{"formula": "Cs₂Te₃", "sg": "Cmc2₁", "case": "temperature: 200", "xc": "Boltzmann equation in PET-MAD, on a structure that the potential relaxed and DFT didn't", "share of the lattice thermal conductivity that is tunnelling between modes at 200 K by the Boltzmann equation in a learned potential [%]": 15, "share of the heat-carrying phonons' scattering that is by four-phonon collisions at 200 K by the Boltzmann equation in a learned potential [%]": 12, "free path beyond which half of the heat is carried at 200 K by the Boltzmann equation in a learned potential [nm]": 10.7}